Computed values

PBEsol gives ordered Hf0.5Ti0.5VO4 [Cm, No. 8] ((010)-plane biaxial strain: +2.4%, cell clamped out of plane) a mean nearest-neighbor separation of 1.863 Å, a shortest Hf nearest-neighbour distance of 2.006 Å and a d_max from Hf to its first coordination shell of 2.152 Å.
PBE gives ordered Ga0.5Al2.5N2As [P3m1, No. 156] ((0001)-plane biaxial strain: +3%, cell clamped out of plane) a mean nearest-neighbor separation of 2.031 Å, a shortest As nearest-neighbour distance of 2.354 Å and a d_max from As to its first coordination shell of 2.535 Å.
PBE gives AlInMnNi [P4/mmm] (+3% biaxial strain in the (001) plane, other dimensions held) a mean nearest-neighbor separation of 2.665 Å, a shortest Mn nearest-neighbour distance of 2.683 Å and a d_max from Mn to its first coordination shell of 3.053 Å.
PBEsol gives GaInAlN3 [Imm2, No. 44] (using the ScInAlN3 cell parameters) a mean nearest-neighbor separation of 2.105 Å and a mean distance d_avg of the 6 nearest atoms from the Ga site of 2.200 Å.